crystal & method & remark & electron barrier [eV] & hole barrier [eV] \\
\hline
YNi/InAlP2 (001) stack & r2SCAN with HSE06 band edges & this method failed its lab check & 0.94 & 1.30 \\
CuAl2 (101)/MgWO4 (010) Schottky contact & r2SCAN+rVV10 with HSE06 band edges & this method failed a lab check: a barrier's change between two metals on one substrate & 0.33 & 4.48 \\
Sc5Sn3/InP (001) stack & r2SCAN with HSE06 band edges & this method failed its lab check & 0.18 & 1.16 \\
tetragonal YSi2 (001)/PrScO3 (101) Schottky contact & r2SCAN+rVV10 with HSE06 band edges & this method failed a lab check: a barrier's change between two metals on one substrate; 4f levels left out & 2.31 & 3.76 \\